Pb4ZnCdSn2Te8 (I4/mmm) / hybrid DFT (HSE06) (remark: doubtful: it includes the strain energy of another functional's geometry) / energy of mixing from Pb2CdSnTe4 and Pb2ZnSnTe4 in the P4/mmm structure -4.402 meV/atom